According to DFT (r2SCAN), Ge diffusing by the vacancy mechanism in Pd2Si [P-62m, #189] (on the Pd sublattice, in a pair with one Pd vacancy) (remark: not checked against measurements; activation energies built on it missed their lab check) has a migration barrier (within the (001) plane) of 1.16 eV, a upper bound on the migration barrier (in all three dimensions) of 1.98 eV and a top of the highest hop in which the guest moves (above the lowest guest-vacancy pair) of 1.06 eV. At the DFT (r2SCAN) level, Zr diffusing by the vacancy mechanism in TaB2 [P6/mmm, #191] (on the Ta sublattice, in a pair with one Ta vacancy) (remark: not checked against measurements; the ideal crystal is unstable in this method; activation energies built on it missed their lab check) shows a migration barrier (within the (001) plane) of 6.31 eV, a upper bound on the migration barrier (in all three dimensions) of 9.24 eV and a top of the highest hop in which the guest moves (above the lowest guest-vacancy pair) of 6.31 eV. According to PBEsol on r2SCAN geometries, Rh migration by the vacancy mechanism in TaSi2 [P6222] (on Si's site, paired with a vacancy of Si) (remark: not checked against measurements; activation energies built on it missed their lab check) has a migration barrier (along [001]) of 0.94 eV, a upper bound on the migration barrier (in all three dimensions) of 1.28 eV and a top of the highest hop in which the guest moves (above the lowest guest-vacancy pair) of 0.80 eV. According to PBEsol on r2SCAN geometries, Ir diffusing by the vacancy mechanism in HfC [Fm-3m, #225] (on the Hf sublattice, in a pair with one Hf vacancy) (remark: not checked against measurements; activation energies built on it missed their lab check) has a migration barrier (in all three dimensions) of 5.57 eV and a top of the highest hop in which the guest moves (above the lowest guest-vacancy pair) of 4.76 eV. According to PBEsol on r2SCAN geometries, Ni diffusing by the vacancy mechanism in Ru2Al3 [I4/mmm, #139] (on the Ru sublattice, in a pair with one Ru vacancy) (remark: not checked against measurements; an upper bound; activation energies built on it missed their lab check) has a migration barrier (within the (001) plane) of 3.29 eV, a upper bound on the migration barrier (in all three dimensions) of 6.07 eV and a top of the highest hop in which the guest moves (above the lowest guest-vacancy pair) of 2.62 eV. At the DFT (r2SCAN) level, Ti diffusing by the vacancy mechanism in IrO2 [P42/mnm, #136] (on the Ir sublattice, in a pair with one Ir vacancy) (remark: not checked against measurements; a lower path may be missing; activation energies built on it missed their lab check) shows a migration barrier (along [001]) of 5.01 eV, a upper bound on the migration barrier (in all three dimensions) of 5.08 eV and a top of the highest hop in which the guest moves (above the lowest guest-vacancy pair) of 2.60 eV. According to optB86b-vdW on r2SCAN geometries, Mg migration by the vacancy mechanism in ScAl [Pm-3m] (on Sc's site, paired with a vacancy of Sc) (remark: not checked against measurements; the whole cell distorts, so it may depend on the cell's size; an upper bound; activation energies built on it missed their lab check) has a migration barrier (in all three dimensions) of 1.55 eV and a top of the highest hop in which the guest moves (above the lowest guest-vacancy pair) of 1.25 eV. At the RPBE on r2SCAN geometries level, Ir migration by the vacancy mechanism in RuAl [Pm-3m] (on Ru's site, paired with a vacancy of Ru) (remark: not checked against measurements; activation energies built on it missed their lab check) shows a migration barrier (in all three dimensions) of 2.41 eV and a top of the highest hop in which the guest moves (above the lowest guest-vacancy pair) of 2.41 eV. At the PBEsol on r2SCAN geometries level, Au migration by the vacancy mechanism in NbC [Fm-3m] (on Nb's site, paired with a vacancy of Nb) (remark: not checked against measurements; the ideal crystal is unstable in this method; an upper bound; activation energies built on it missed their lab check) shows a migration barrier (in all three dimensions) of 3.69 eV. According to optB86b-vdW on r2SCAN geometries, Zr diffusing by the vacancy mechanism in RhAl [Pm-3m, #221] (on the Rh sublattice, in a pair with one Rh vacancy) (remark: not checked against measurements; an upper bound; activation energies built on it missed their lab check) has a migration barrier (in all three dimensions) of 3.56 eV and a top of the highest hop in which the guest moves (above the lowest guest-vacancy pair) of 2.00 eV. At the DFT (PBEsol) level, diffusion of the pair of substitutional O and a vacancy on N sites along the Σ13 (510)[001] symmetric tilt grain boundary in rock-salt TiN (remark: not checked against measurements) shows a migration barrier (along [001]) of 2.37 eV, a migration barrier (along [1-50]) of 3.18 eV, a migration barrier in the easiest direction minus the bulk's of -1.00 eV and a migration barrier in the easiest direction minus the bulk's, plus the segregation energy of -1.53 eV. At the DFT (PBEsol) level, P_i migration in cubic BAs (path: the lowest for long-range travel, charge +1) (remark: not checked against measurements) shows a migration barrier of 1.09 eV. At the DFT (r2SCAN) level, Ir migration by the vacancy mechanism in NiAl [Pm-3m] (on Ni's site, paired with a vacancy of Ni) (remark: not checked against measurements; activation energies built on it missed their lab check) shows a migration barrier (in all three dimensions) of 3.55 eV and a top of the highest hop in which the guest moves (above the lowest guest-vacancy pair) of 3.55 eV. At the RPBE level, diffusion of the interstitial B along the (112)[1-10] symmetric tilt grain boundary in C11b WSi2 (remark: not checked against measurements; a path might leave an antisite behind) shows a migration barrier (along [1-10]) of 2.51 eV, a migration barrier (along [11-1]) of 2.01 eV, a migration barrier in the easiest direction minus the bulk's of 0.62 eV and a migration barrier in the easiest direction minus the bulk's, plus the segregation energy of -1.26 eV. According to PBEsol on r2SCAN geometries, Pt diffusing by the vacancy mechanism in OsAl [Pm-3m, #221] (on the Os sublattice, in a pair with one Os vacancy) (remark: not checked against measurements; an upper bound; activation energies built on it missed their lab check) has a migration barrier (in all three dimensions) of 3.17 eV and a top of the highest hop in which the guest moves (above the lowest guest-vacancy pair) of 2.76 eV. According to DFT (r2SCAN), diffusion of the interstitial H along the Σ3 (111)[1-10] symmetric tilt grain boundary in fluorite NiSi2 (remark: not checked against measurements) has a migration barrier (along [1-10]) of 0.72 eV, a migration barrier (along [11-2]) of 0.72 eV, a migration barrier in the easiest direction minus the bulk's of 0.45 eV and a migration barrier in the easiest direction minus the bulk's, plus the segregation energy of -1.13 eV.